Simulation summary

According to ωB97M-V//ωB97X-D3(BJ), the gas-phase dissociation BMe2(Me-amd)⁺ → BMe2 + Me-amd⁺ (rearranged) (Me-amd: N,N'-dimethylacetamidinato) (remark: not checked against measurements) has a D(0 K) of 5.66 eV.